Computed values

[GGA-PBEsol] a single Mo adatom on Cu(111) with Al in a quarter of its top layer (remark: not checked against measurements; the added element's arrangement is assumed): hopping barrier along the easiest diffusion direction = 0.204 eV
[r²SCAN+rVV10] a single Ru adatom on two layers of pseudomorphic Pd on Mo(110) (remark: not checked against measurements; the adatom is metastable, as it's lower once it enters or rearranges the surface; the adatom is partly embedded, or the surface buckles under it; probably depends on the cell's size; the added element's arrangement is assumed): hopping barrier along the easiest diffusion direction = 0.781 eV, surface exchange barrier = 0.701 eV
[r²SCAN+rVV10] isolated Ir adatom on W(110) under 3% biaxial compressive strain (remark: not checked against measurements): hopping barrier along the easiest diffusion direction = 0.987 eV
[RPBE] a single Pt adatom on two layers of pseudomorphic Pt on Ru(0001) (remark: not checked against measurements; the added element's arrangement is assumed): hopping barrier along the easiest diffusion direction = 0.227 eV
[RPBE] a single Co adatom on Ta(110) with Sn in a quarter of its top layer (remark: not checked against measurements; functionals disagree on its spin; the added element's arrangement is assumed): hopping barrier along the easiest diffusion direction = 1.210 eV, surface exchange barrier = 0.596 eV